Ga2MoWO8F2 in P-4m2, no. 115, +0.8% strain applied along the [100] axis / DFT-PBEsol / lowest zone-center optical phonon frequency (negative if imaginary): -59.31 cm-1
TaCo5 in Cmmm, no. 65 / DFT-PBEsol / net spin moment: 0.78 μ_B/atom
Sr3WO6 (tristrontium tungstate) in C2/m, no. 12 / DFT-r2SCAN / average ε_∞: 3.922 / polarization-averaged long-wavelength refractive index: 1.980
Ge4RuP4 in P1 / DFT-HSE06 / unit cell dimension a: 5.066 Å / b lattice parameter: 5.765 Å / cell length c: 6.326 Å / calculated density: 5.282 g/cm^3 / avg. NN distance r_NN: 2.338 Å / average distance from Ge to its 4 nearest neighbors: 2.379 Å